| compound | symmetry | system | theory | remark | result |
|---|---|---|---|---|---|
| Nb4Pt | Fmmm | - | DFT-PBEsol | - | density of states within about 0.2 eV of the Fermi level 1.023 states/eV per atom; shear modulus (Hill average) 58.99 GPa; Young's modulus (Hill average) 161.3 GPa; Poisson's ratio (Hill average) 0.368; longitudinal speed of sound in a polycrystal 5.038 km/s; transverse speed of sound in a polycrystal 2.305 km/s |
| monoclinic K₂YBiSe₄ (potassium yttrium bismuth selenide) | P2/m | - | DFT-PBEsol | - | elastic Debye temperature 229.8 K |
| CaLaCoGa | F-43m | - | DFT (LDA) | not the ground state; doubtful | volume 21 Å³ per atom |
| monoclinic Ti-Rh-Cu compound TiRhCu | C2/c | +4.5% biaxial strain in the (010) plane | rMS-RPBEl | - | calculated band gap 0.0 eV |